SrZn₂Al (Pnma) was studied in DFT-r2SCAN, where its unsigned quadrupole coupling constant (QCC) of Al equals 4.44 MHz and its highest NQR transition frequency for Al equals 1.18 MHz.

Ba2N2I (C2/c) was studied in r²SCAN+rVV10, where its unsigned quadrupole coupling constant (QCC) of N equals 2.34 MHz, its highest NQR transition frequency for N equals 2.06 MHz, its I-site Vzz equals 9.47 ×10²¹ V/m², its asymmetry parameter η of the I EFG tensor equals 0.46, its unsigned quadrupole coupling constant (QCC) of I equals 158 MHz and its highest NQR transition frequency for I equals 45.5 MHz.

Within DFT-r2SCAN, Mn₂Ru₄GaGe (R-3m) is found to have an unsigned quadrupole coupling constant (QCC) of Ga of 1.64 MHz, a highest NQR transition frequency for Ga of 0.818 MHz, a Ge-site Vzz of -0.50 ×10²¹ V/m², an asymmetry parameter η of the Ge EFG tensor of 0.00, an unsigned quadrupole coupling constant (QCC) of Ge of 2.37 MHz and a highest NQR transition frequency for Ge of 0.396 MHz.

Within r²SCAN+rVV10, Hg₂ReO₅(OH) (Cm) is found to have an unsigned quadrupole coupling constant (QCC) of H of 0.163 MHz and a highest NQR transition frequency for H of 0.128 MHz.

CaCo₃B₂ (P6/mmm) was studied in DFT-r2SCAN, where its unsigned quadrupole coupling constant (QCC) of Co equals 29.7 MHz, its highest NQR transition frequency for Co equals 6.12 MHz, its B-site Vzz equals 0.15 ×10²¹ V/m², its asymmetry parameter η of the B EFG tensor equals 0.00, its unsigned quadrupole coupling constant (QCC) of B equals 0.148 MHz and its highest NQR transition frequency for B equals 0.074 MHz.

Within DFT-r2SCAN, LiSrN (P4₂/mmc) is found to have an unsigned quadrupole coupling constant (QCC) of Sr of 52.1 MHz, a highest NQR transition frequency for Sr of 8.68 MHz, a N-site Vzz of -1.65 ×10²¹ V/m², an asymmetry parameter η of the N EFG tensor of 0.39, an unsigned quadrupole coupling constant (QCC) of N of 0.817 MHz and a highest NQR transition frequency for N of 0.693 MHz.

Within DFT-r2SCAN, Y4PtZn2Al (R-3m) is found to have an unsigned quadrupole coupling constant (QCC) of Al of 2.08 MHz and a highest NQR transition frequency for Al of 0.625 MHz.

K₃NaMg₂Cl₈ (P-3m1) was studied in r²SCAN+rVV10, where its unsigned quadrupole coupling constant (QCC) of Mg equals 6.13 MHz and its highest NQR transition frequency for Mg equals 1.84 MHz.

C₉H₉NNaO₇PS (P-1) was studied in r²SCAN+rVV10, where its unsigned quadrupole coupling constant (QCC) of S equals 38.8 MHz and its highest NQR transition frequency for S equals 21.3 MHz.

Within r²SCAN+rVV10, KAg₂InCl₆ (R3) is found to have an unsigned quadrupole coupling constant (QCC) of In of 7.41 MHz and a highest NQR transition frequency for In of 1.23 MHz.

Sr₂Au₃InGe₄ (P-4m2) was studied in DFT-r2SCAN, where its unsigned quadrupole coupling constant (QCC) of In equals 158 MHz and its highest NQR transition frequency for In equals 26.3 MHz.

Within DFT-r2SCAN, Zr3Co2CuAl3 (P-62m) is found to have an unsigned quadrupole coupling constant (QCC) of Co of 86.1 MHz, a highest NQR transition frequency for Co of 18.5 MHz, a Cu-site Vzz of 4.09 ×10²¹ V/m², an asymmetry parameter η of the Cu EFG tensor of 0.00, an unsigned quadrupole coupling constant (QCC) of Cu of 21.8 MHz and a highest NQR transition frequency for Cu of 10.9 MHz.

CoZnSn (Pnma) was studied in DFT-r2SCAN, where its unsigned quadrupole coupling constant (QCC) of Zn equals 21.2 MHz, its highest NQR transition frequency for Zn equals 5.79 MHz, its Sn-site Vzz equals 23.1 ×10²¹ V/m² and its asymmetry parameter η of the Sn EFG tensor equals 0.68.

InZrS₂ (P3m1) was studied in r²SCAN+rVV10, where its unsigned quadrupole coupling constant (QCC) of Zr equals 11.1 MHz and its highest NQR transition frequency for Zr equals 3.34 MHz.

Within DFT-r2SCAN, Pd₈Ga₂Bi (C2/m) is found to have an unsigned quadrupole coupling constant (QCC) of Bi of 316 MHz and a highest NQR transition frequency for Bi of 52.3 MHz.

Within DFT-r2SCAN, BaCaNi₄Si₂ (P-6m2) is found to have an unsigned quadrupole coupling constant (QCC) of Ca of 3.67 MHz, a highest NQR transition frequency for Ca of 0.787 MHz, a Si-site Vzz of 5.36 ×10²¹ V/m² and an asymmetry parameter η of the Si EFG tensor of 0.00.

NiMoO(PO₄)₂ (Pnma) was studied in r²SCAN+U, where its unsigned quadrupole coupling constant (QCC) of Mo equals 7.58 MHz and its highest NQR transition frequency for Mo equals 2.24 MHz.

Within DFT-r2SCAN, Ca₂Ag₃ZnGa₄ (P-4m2) is found to have an unsigned quadrupole coupling constant (QCC) of Zn of 2.62 MHz and a highest NQR transition frequency for Zn of 0.787 MHz.

Within DFT-r2SCAN, Ti3Ir2CuGaAl2 (Amm2) is found to have an unsigned quadrupole coupling constant (QCC) of Ga of 24.8 MHz, a highest NQR transition frequency for Ga of 13.1 MHz, an Al-site Vzz of 1.82 ×10²¹ V/m², an asymmetry parameter η of the Al EFG tensor of 0.64, an unsigned quadrupole coupling constant (QCC) of Al of 6.47 MHz and a highest NQR transition frequency for Al of 1.82 MHz.

Within DFT-r2SCAN, Co₃NiAlGe₃ (R3) is found to have an unsigned quadrupole coupling constant (QCC) of Ni of 1.47 MHz, a highest NQR transition frequency for Ni of 0.733 MHz, an Al-site Vzz of -1.21 ×10²¹ V/m², an asymmetry parameter η of the Al EFG tensor of 0.00, an unsigned quadrupole coupling constant (QCC) of Al of 4.29 MHz and a highest NQR transition frequency for Al of 1.29 MHz.

Within r²SCAN+rVV10, CaPbMgCl6 (P-31c) is found to have an unsigned quadrupole coupling constant (QCC) of Cl of 12.6 MHz and a highest NQR transition frequency for Cl of 7.24 MHz.

Rb₆IF₁₂ (R-3) was studied in DFT-r2SCAN, where its unsigned quadrupole coupling constant (QCC) of I equals 1.08 MHz and its highest NQR transition frequency for I equals 0.323 MHz.

Within DFT-r2SCAN, TiNi₄Si₂ (P4₂/mnm) is found to have an unsigned quadrupole coupling constant (QCC) of Ni of 6.95 MHz, a highest NQR transition frequency for Ni of 3.56 MHz, a Si-site Vzz of 1.97 ×10²¹ V/m² and an asymmetry parameter η of the Si EFG tensor of 0.72.

ScCu₂Ga (P6₃/mmc) was studied in DFT-r2SCAN, where its unsigned quadrupole coupling constant (QCC) of Cu equals 4.54 MHz, its highest NQR transition frequency for Cu equals 2.27 MHz, its Ga-site Vzz equals 11.0 ×10²¹ V/m², its asymmetry parameter η of the Ga EFG tensor equals 0.00, its unsigned quadrupole coupling constant (QCC) of Ga equals 45.6 MHz and its highest NQR transition frequency for Ga equals 22.8 MHz.

Within DFT-r2SCAN, BaCa₂F₈ (C2/m) is found to have an unsigned quadrupole coupling constant (QCC) of Ca of 3.14 MHz and a highest NQR transition frequency for Ca of 0.664 MHz.

Within DFT-r2SCAN, Mg₂Au₃Zn₂ (Cmmm) is found to have an unsigned quadrupole coupling constant (QCC) of Zn of 8.28 MHz and a highest NQR transition frequency for Zn of 2.43 MHz.

Within DFT-r2SCAN, TiNbNi2 (P4/mmm) is found to have an unsigned quadrupole coupling constant (QCC) of Nb of 7.60 MHz, a highest NQR transition frequency for Nb of 1.27 MHz, a Ni-site Vzz of -1.95 ×10²¹ V/m², an asymmetry parameter η of the Ni EFG tensor of 0.00, an unsigned quadrupole coupling constant (QCC) of Ni of 7.64 MHz and a highest NQR transition frequency for Ni of 3.82 MHz.

Within DFT-r2SCAN, LaNiRhGe₂ (I-4m2) is found to have an unsigned quadrupole coupling constant (QCC) of Ni of 17.2 MHz, a highest NQR transition frequency for Ni of 8.59 MHz, a Rh-site Vzz of -4.31 ×10²¹ V/m², an asymmetry parameter η of the Rh EFG tensor of 0.00, a Ge-site Vzz of 7.99 ×10²¹ V/m² and an asymmetry parameter η of the Ge EFG tensor of 0.41.

Within DFT-r2SCAN, Ta₃V₂Ge₃ (P6₃/mcm) is found to have an unsigned quadrupole coupling constant (QCC) of V of 4.98 MHz, a highest NQR transition frequency for V of 1.07 MHz, a Ge-site Vzz of 9.35 ×10²¹ V/m², an asymmetry parameter η of the Ge EFG tensor of 0.57, an unsigned quadrupole coupling constant (QCC) of Ge of 44.3 MHz and a highest NQR transition frequency for Ge of 7.19 MHz.

CaPtGe (P2₁/c) was studied in DFT-r2SCAN, where its unsigned quadrupole coupling constant (QCC) of Ge equals 36.4 MHz and its highest NQR transition frequency for Ge equals 5.65 MHz.

Within r²SCAN+rVV10, C₇H₅Cl₅OTi (P-1) is found to have an unsigned quadrupole coupling constant (QCC) of O of 8.24 MHz and a highest NQR transition frequency for O of 2.38 MHz.

Gd3CoNi (C2/m) was studied in DFT-r2SCAN, where its unsigned quadrupole coupling constant (QCC) of Ni equals 12.7 MHz and its highest NQR transition frequency for Ni equals 6.47 MHz.